{"formula": "InGaZnO4 (amorphous, low density, 4.75 g/cm³)", "case": "O atom (bonded to 1 In and 3 Zn; 3.92 Å from the defect) at interstitial H (charge -1; as H on metal; nearest metals Zn at 1.6 Å, In at 2.1 Å, Zn at 2.1 Å, Ga at 3.0 Å and In at 3.2 Å)", "xc": "r²SCAN", "remark": "not checked against measurements; a learned potential made the glass; usually not the lowest form at this charge; without the cell's charged background, about 0.2 eV higher per unit of positive charge; with the core hole its sign may differ", "initial-state contribution to the O 1s binding energy shift from the average over O atoms in the defect-free film [eV]": -0.23, "defect-induced initial-state shift in the O 1s binding energy of the same atom [eV]": 0.01}